rev-vdW-DF2//r²SCAN+rVV10 run on HCl adsorbed on hydroxylated m-ZrO2(-111), 4.5 bridging OH nm⁻², coverage 0.75 per nm², reacted: split into Cl (on Zr) and H (on O), 1 Cl-H bond opened (remark: not checked against measurements) finished: adsorption energy with surface reaction, referenced to the gas-phase molecule (exothermic negative) = -1.64 eV
PBEsol (partly with r²SCAN force constants) + T-matrix and Boltzmann transport run on wurtzite BeO (space group P63mc, #186), F at the O position (FO), charge state +1, free-carrier scattering neglected, defect concentration 1 × 10²⁰ cm⁻³, directionally averaged (remark: the same calculation in r2SCAN missed its lab check on dopants that give free carriers; the defect's scattering is probably a little low) finished: suppression of the phonon thermal conductivity at 300 K = 33 %, 300 K thermal resistivity rise due to defects = 1.3 m K/kW
HSE06 on r²SCAN+rVV10 geometries run on polar orthorhombic (Pca21) ZrO2 with Sc on 3.12% of the cation sites and Nb on 3.12% of the cation sites, stress-free, one quasi-random Zr30ScNbO64 cell (remark: not checked against measurements) finished: calculated electronic band gap (counting any defect levels) = 4.65 eV
r²SCAN run on an As dangling bond (backed by one As, one Ga and one In) near the interface of Al2O3 on As-terminated In0.5Ga0.5As(001), 0.9 Å into the In0.5Ga0.5As from interface 1, the upper As-terminated (001) face of In0.5Ga0.5As against Al2O3, Fermi level at the VBM of In0.5Ga0.5As, against H2 molecules (remark: one site in one model; not checked against measurements) finished: formation energy relative to the H-passivated site (q = -1) = 0.45 eV
binary-encounter-Bethe (BEB) theory on Hartree-Fock orbitals with an ωB97M-V threshold run on gaseous NCl2, name: nitrogen dichloride (remark: not checked against measurements) finished: total ionization cross section at an incident electron energy of 12 eV = 0.102 Å², total ionization cross section at an incident electron energy of 15 eV = 0.780 Å², total ionization cross section at an incident electron energy of 20 eV = 2.40 Å², total ionization cross section at an incident electron energy of 30 eV = 4.86 Å², total ionization cross section at an incident electron energy of 50 eV = 7.00 Å², total ionization cross section at an incident electron energy of 70 eV = 7.51 Å²
r²SCAN+rVV10 run on one Mo atom on suspended graphene bearing a triple-vacancy defect, initial adsorption site, periodic layer of 69 atoms per supercell finished: work function on the side with the atom = 4.79 eV
rev-vdW-DF2//r²SCAN+rVV10 run on Cu2O(100) with 5.6×10¹⁴ cm⁻² bridging OH (copper native oxide model), MoCl5 adsorbed on a full inhibitor layer of butylphosphonic acid (bound by BuPO3H2 + OH* → PC4H10O3* + H2O; 5.6 per nm²), 1.43 nm² supercell (remark: not checked against measurements; the adsorbed precursor is ionized, so this holds only at about one per cell) finished: molecular ΔE_ads (negative for binding) = -0.64 eV
HSE06-D3(BJ)//r²SCAN+rVV10 run on amorphous SiO2 surface with an OH density of 4.1 nm⁻², reaction Mo(CO)6 → Mo(CO)5* + CO at a full inhibitor layer of butyl(dimethylamino)dimethylsilane (bound by SiMe2(nBu)(NMe2) + H* → SiC6H15* + C2H7N; 2.1 per nm²), less one molecule per cell,, 1.45 nm² supercell (remark: not checked against measurements; one patch of a glass that a learned potential made; the slab has a lower form) finished: energy of the transition state with respect to the separated reactants = 0.73 eV, activation barrier relative to the adsorbed state = 1.37 eV, transition-state destabilization by the inhibitor (positive if raised), inhibited minus uninhibited surface at their respective best sites = 0.48 eV, reaction energy from the separated reactants to the adsorbed products = 0.32 eV, reaction energy from the separated reactants to the separated products = 0.54 eV
rev-vdW-DF2 run on single Au atom on freestanding 1H-NbS2 monolayer with an S divacancy formed by removing the top and bottom S atoms of one column, in its adsorbed configuration finished: Bader charge of Au = -0.51 e, Hirshfeld spin moment of Au = 0.00 μB, net spin moment = 0 μB, minimum Au–Nb distance = 2.71 Å
CCSD(T)//PBE0-D3(BJ) run on gas-phase reaction MoCl5 + SiH4 → MoHCl4 + SiH3Cl (remark: not checked against measurements) finished: enthalpy of activation, ΔH‡, at T = 298 K for a single step, with separated reactants as the zero of enthalpy = 52.9 kJ/mol
ωB97M-V//ωB97X-D3(BJ) run on gaseous NiF(acac), name: (acetylacetonato)fluoronickel finished: contribution of nickel 3d atomic orbitals to the molecular orbital holding the excess electron in the relaxed anion = 80 %, contribution of nickel 4s atomic orbitals to the molecular orbital holding the excess electron in the relaxed anion = 17 %, rms radius of the added electron's orbital at the anion equilibrium geometry = 1.1 Å
ωB97M-V//ωB97X-D3(BJ) run on the gas-phase dissociation SiHFBrI → SiHFBr + I (remark: not checked against measurements) finished: BDE(0 K) = 3.19 eV
HSE06 run on Si-I, substitutional Ag dopant (AgSi), ground-state structure at each charge state q (remark: the spin is unsure; one charge would lose its carrier to a band) finished: trap level Et − Ev (-1/-2) = 1.14 eV, ∂(ε(-1/-2) − E_VBM)/∂P = 6 meV/GPa, ∂(E_CBM − ε(-1/-2))/∂P = -24 meV/GPa
transition-state theory on r²SCAN+rVV10 run on HfF4(100), ligand transfer F* + SOCl2 → Cl* + SOFCl, which hands Cl to a top Hf atom (originally bonded to 6 F), 1.52 nm² surface cell (remark: this method missed its lab check on barriers; a higher saddle may lie on the way; a lower path may exist; the products lie above the transition state) finished: log10 of the rate per vacant site in s⁻¹ for barrier crossing from the gas phase, 1 Torr and 250 °C = -0.6, log10 of the rate per vacant site in s⁻¹ for barrier crossing from the gas phase, 1 Torr and 350 °C = -0.4, log10 of the unimolecular rate constant in s⁻¹ at 150 °C, adsorbed state to transition state = -1.4, log10 of the unimolecular rate constant in s⁻¹ at 250 °C, adsorbed state to transition state = 1.4, log10 of the unimolecular rate constant in s⁻¹ at 350 °C, adsorbed state to transition state = 3.3
r²SCAN with spin–orbit coupling run on ZrNi2Si2 (space group I4/mmm, #139), r2SCAN-relaxed structure finished: resistivity–mean free path product for transport along a, constant-λ approximation = 11.7 ×10⁻¹⁶ Ω m², resistivity–mean free path product for transport along c, constant-λ approximation = 7.25 ×10⁻¹⁶ Ω m², resistivity × mean free path (constant MFP, based on direction-averaged conductivity) = 9.71 ×10⁻¹⁶ Ω m²
PBE0-D3(BJ)//ωB97X-D3(BJ) run on gas-phase dissociative ionization e⁻ + C2F5CH=CH2 → CH2CHCF2⁺ + CF3 + 2 e⁻, parent molecule: 3,3,4,4,4-pentafluoro-1-butene finished: thermochemical onset at 0 K = 11.03 eV
LDA on r²SCAN geometries run on ZnO (space group P63mc, #186), twin-like I3 (T2) stacking fault on (0001) planes finished: potential energy offset for electrons across the fault, cation-face side minus anion-face side = -0.144 eV
RPBE on rescaled r²SCAN geometries run on NiAl (space group Pm-3m), free-standing 0.94 nm diameter [110] nanowire, 24 atoms per repeat, as Al12Ni12 (remark: not checked against measurements) finished: energy per atom relative to the bulk crystal at 0 K = 0.592 eV per atom, (E − E_bulk)/A at 0 K (A the nominal surface area) = 1.83 J/m^2
PBE0-D3(BJ)//ωB97X-D3(BJ) run on gas-phase dissociative ionization e⁻ + Ru(dmae) → Ru + dmae⁺ (rearranged) + 2 e⁻, dmae: 2-dimethylaminoethoxo (remark: not checked against measurements; a ground state's spin is unsure; an atom's spin-orbit lowering may be too small) finished: thermochemical onset at 0 K = 7.98 eV
ωB97M-V//ωB97X-D3(BJ) run on gas-phase dissociative electron attachment e⁻ + HfCl4(SMe2) → HfCl3(SMe2)⁻ + Cl (remark: not checked against measurements; a ground state's spin is unsure) finished: thermochemical onset at 0 K = 4.41 eV
r²SCAN+rVV10 run on BCl3 adsorbed on Ge(100)-(2×1), with one Cl on each dimer atom, coverage 0.78 per nm², intact finished: min. nonbonded d(B···Cl), B in adsorbate, Cl in surface = 3.35 Å, largest Δr(B–Cl) upon adsorption = 0.004 Å
B3LYP-D4/C-PCM run on the second transition state in the aqueous cleavage of the Si-O bond of SiF3-OSi(OH)3 (a cluster model of SiO2) by HF with acetic acid, 3 further explicit waters, etchant at 1 mol/L, its parts already together, associative path; at this point: Si-O forms finished: length of the Si–O bond to the leaving group = 1.658 Å, magnitude of the imaginary wavenumber = 70 cm-1, length of the forming Si–O bond = 2.752 Å, angle of the bond being formed to the leaving-group bond = 75 degrees
optB88-vdW//rev-vdW-DF2 run on decomposition Pt(CH2CHCH2)* → Pt(CH2CHCH)* + H* over Si-terminated PtSi(011), indexed with b < a < c (remark: this method puts whole depositions too far uphill) finished: ΔEr (each adsorbed species calculated separately) = -0.07 eV
transition-state theory on optB88-vdW//r²SCAN+rVV10 (no better than guessing on published processes) run on uncovered TiN(100) vs. amorphous Si3N4 functionalized with NH2 at 4.3/nm² and NH at 4.3/nm², initial uptake of bis(cyclopentadienyl)ruthenium after the inhibitor butanethiol (100 Pa; a layer with a one-molecule gap in each cell wherever it stays), partial pressure of the precursor: 10 Pa (remark: r2SCAN+rVV10 missed its lab check on sticking probabilities; first steps on ideal surfaces, not a film's selectivity; one patch of a glass that a learned potential made; the limits are for a further step that takes 1 s or no time; the slab has a lower form; this approach missed its lab check on selectivity; uptake on TiN(100) may be too low) finished: lower end of the estimated range of log10 of the TiN(100) versus Si3N4 uptake-rate ratio at 150 °C = -22.3, lower end of the estimated range of log10 of the TiN(100) versus Si3N4 uptake-rate ratio at 250 °C = -19.3, lower end of the estimated range of log10 of the TiN(100) versus Si3N4 uptake-rate ratio at 350 °C = -16.0, upper estimate of the log10 relative uptake rate, TiN (100) versus Si3N4, at 150 °C = -19.6, upper estimate of the log10 relative uptake rate, TiN (100) versus Si3N4, at 250 °C = -15.6, upper estimate of the log10 relative uptake rate, TiN (100) versus Si3N4, at 350 °C = -13.0
HSE06 ΔSCF run on SiO2 on Si(001), O atom (bonded to 2 Si at 1.63 Å with an angle of 130°; 3.1 Å from the defect's centre; 2.9 Å into the amorphous SiO2 from the interface) at a Si dangling bond (backed by three Si, a model of the Pb1 centre) with added NH2 (charge 0; 0.6 Å into the amorphous SiO2 from the interface) in a stack (remark: atoms' shifts narrowly missed their lab check; one small model of the interface) finished: O 1s core-level shift relative to the same atom in the defect-free structure = 0.09 eV
r²SCAN+rVV10 run on zinc blende Al0.75Sc0.25N with Gd on 4.17% of the cation sites, stress-free, one quasi-random Al34Sc12Gd2N48 cell (remark: not checked against measurements) finished: energy relative to the wurtzite phase = 113.3 meV per formula unit
harmonic transition-state theory on RPBE//rev-vdW-DF2 run on the reaction Rh(acac)(CO)2* → Rh(CO)2* + acac* on Rh(111) precovered with 5.1 O per nm², 1.57 nm² cell, acac: acetylacetonate (remark: the barrier may be too high, as the path starts above the reactants' lowest state; may be too fast, as any rise to the separated fragments isn't counted; the reactant is unbound in this method, so this means little) finished: log10(k1/s⁻¹), forward step, T = 200 °C = 0.7, log10(k1/s⁻¹), forward step, T = 300 °C = 3.1, log10(k1/s⁻¹), forward step, T = 400 °C = 4.8
r²SCAN run on wurtzite-structure GaN containing 4.17 at.% zinc and 4.17 at.% tin relative to total cations, unstressed single-domain crystal, disorder represented by a single Ga44Zn2Sn2N48 quasirandom cell (remark: not checked against measurements) finished: C11 = 349 GPa, C12 = 130 GPa, C13 = 95 GPa, C33 = 384 GPa, C44 = 93 GPa
HSE06 run on m-HfO2(001) on a-SiO2, Si atom (bonded to 3 O at 1.58 to 1.65 Å and 1 Si at 2.30 Å; 1.6 Å from the defect's centre; 2.1 Å into the amorphous SiO2 from the interface) at an O vacancy (charge 0; 3.5 Å into the amorphous SiO2 from the interface) in a stack (remark: one small model of the interface) finished: net charge on Si from ground-state IAO population analysis = 1.42 e
GGA-PBEsol run on cerium-doped Hf0.5Zr0.5O2 in the polar Pca2_1 phase, Ce on 6.25% of cation sites, biaxially strained (-2%) (001) film, single Hf15Zr15Ce2O64 SQS, coherent polarization reversal, O-crossing path through Pbcm (cation planes traversed) (remark: not checked against measurements) finished: ferroelectric switching barrier = 127.5 meV per formula unit, energy difference between the reversed and initial states at fixed dopant positions = -0.2 meV per formula unit, Ps along c (ΔP/2) = 67.9 μC cm⁻²
PBEsol + Boltzmann transport with a constant mean free path run on Zr7P4 (space group C2/m), r2SCAN structure, axes b < c < a (remark: not checked against measurements) finished: Δρ⊥/ρ0 (orbital, averaged over three axes, Bλ = 100 T·nm) = 4.4 %, Δρ⊥/ρ0 (orbital, averaged over three axes, Bλ = 1000 T·nm) = 99 %, relative resistivity change from orbital motion in a longitudinal magnetic field, averaged over three axes at Bℓ = 100 T nm = 2.2 %, relative resistivity change from orbital motion in a longitudinal magnetic field, averaged over three axes at Bℓ = 1000 T nm = 33 %
rev-vdW-DF2 run on missing W atom in an unsupported single layer of 2H-WS2 under an in-plane biaxial tensile strain of 2% (remark: such values missed their lab check) finished: trap level Et − Ev (-1/-2) = 1.84 eV, trap depth Ec − Et (-1/-2) = -0.39 eV, ε(-1/-2) − E_vac = -4.03 eV